CuHgO2 (space group C2/m)
functional: r²SCAN+rVV10
magnetic moment: 0.0 μB per atom

vacancy-ordered double perovskite Cs2TeBr6 (space group #225)
functional: r²SCAN+rVV10
magnetic moment: 0.0 μB per atom

Yb2GeS4 (space group #11)
functional: r2SCAN meta-GGA
magnetic moment: 0.0 μB per atom

La3AlO (space group #221)
functional: r2SCAN meta-GGA
magnetic moment: 0.0 μB per atom

GdHSe2 (space group #36)
functional: r²SCAN+rVV10
magnetic moment: 0.0 μB per atom

CsIrCl5 (space group #13)
functional: r²SCAN+rVV10
magnetic moment: 0.0 μB per atom

PbLu2O4 (space group #62)
functional: r2SCAN meta-GGA
magnetic moment: 0.0 μB per atom

RbNaIn2Te4 (space group P4/nbm)
functional: r2SCAN meta-GGA
magnetic moment: 0.0 μB per atom

ScV4C5 (space group #166)
functional: r2SCAN meta-GGA
magnetic moment: 0.0 μB per atom

Sm3Mg2N5S2 (space group #99)
functional: r²SCAN+rVV10
remark: 4f moments left out
magnetic moment: 0.0 μB per atom

LiSr2ReH6 (space group #225)
functional: DFT (PBE)
magnetic moment: 0.0 μB per atom

RbMnGa2O5 (space group #40)
functional: r²SCAN+U
magnetic moment: 0.0 μB per atom

TlTiF5 (space group Imma)
functional: r2SCAN meta-GGA
magnetic moment: 0.0 μB per atom

BaNd2PtO5 (space group #127)
functional: HSE06 hybrid DFT
remark: 4f moments left out
magnetic moment: 0.0 μB per atom

Mn7InO12 (space group Im-3)
functional: r2SCAN meta-GGA
magnetic moment: 1.4 μB per atom

cubic perovskite PbMoO3
functional: r2SCAN meta-GGA
magnetic moment: 0.0 μB per atom

InCr2O4 (space group #227)
functional: r2SCAN meta-GGA
magnetic moment: 1.0 μB per atom

Nb3B8 (space group #12)
functional: DFT (PBE)
magnetic moment: 0.0 μB per atom

In3TiCl2F4 (space group #123)
functional: r²SCAN+U
magnetic moment: 0.0 μB per atom

Gd2(CN2)3 (space group #12)
functional: r²SCAN+rVV10
magnetic moment: 0.0 μB per atom

marcasite FeTe2 (space group #58)
functional: DFT (PBE)
magnetic moment: 0.0 μB per atom

BaNi2P4 (space group Cmce)
functional: r2SCAN meta-GGA
magnetic moment: 0.0 μB per atom

CsFeSiO4 (space group #173)
functional: DFT (PBE)
magnetic moment: 0.0 μB per atom

RbAuSe2 (space group P2/m)
functional: r²SCAN+rVV10
magnetic moment: 0.0 μB per atom

népouite (Ni3Si2O5(OH)4) (space group #157)
functional: r²SCAN+U
remark: the magnetic order is undecided
magnetic moment: 0.3 μB per atom

Ca5PdCd2 (space group Fmmm)
functional: r2SCAN meta-GGA
magnetic moment: 0.0 μB per atom

Li2HfI6 (space group #5)
functional: r²SCAN+rVV10
magnetic moment: 0.0 μB per atom

Mn2VO5 (space group #15)
functional: r²SCAN+U
magnetic moment: 1.1 μB per atom

V3Cr3Si2 (space group #155)
functional: r2SCAN meta-GGA
magnetic moment: 0.0 μB per atom

FeOF (space group Cm)
functional: r²SCAN+U
magnetic moment: 0.0 μB per atom

CsKMnGa4O9 (space group #63)
functional: r²SCAN+U
magnetic moment: 0.0 μB per atom

FeTiO3 (space group #2)
functional: r²SCAN+U+rVV10
magnetic moment: 0.0 μB per atom